TiSSe, 2D form, in the SnSSe lattice by DFT-PBEsol (remark: doubtful) → electron affinity 5.4 eV
TlI (thallium iodide), 2D form, +1.5% in-plane biaxial strain by DFT (LDA) → electron affinity 2.8 eV
Zr3S2Se4, sheet, on the lattice of Sn3S2Se4 by DFT (LDA) → electron affinity 5.4 eV
Zr$_2$SnPtS$_8$, 2D form by DFT (LDA) → electron affinity 5.6 eV
WS$_2$ (tungsten disulfide), 2D form, +0.75% in-plane biaxial strain by DFT-PBEsol → electron affinity 3.9 eV
GeSb$_2$SeTe$_3$, 2D form by HSE06@PBE (remark: doubtful) → electron affinity 3.7 eV
GeTe, sheet by HSE06@PBE → electron affinity 3.2 eV
ScTeCl, 2D form, +3.6% in-plane uniaxial strain perpendicular to the shortest lattice vector, other dimensions fixed by DFT-PBE → electron affinity 4.8 eV
SnSSe, sheet, +2.4% biaxial strain in its plane by DFT-PBEsol (remark: doubtful) → electron affinity 5.2 eV
WSSe, 2D form, +0.5% in-plane biaxial strain by HSE06@PBE → electron affinity 3.3 eV
SnSc$_2$Te$_4$, 2D form by DFT-r2SCAN → electron affinity 4.5 eV
In₄TeSeS₂, 2D slab, -1% in-plane uniaxial strain perpendicular to the shortest lattice vector by DFT-PBE (remark: doubtful) → electron affinity 4.5 eV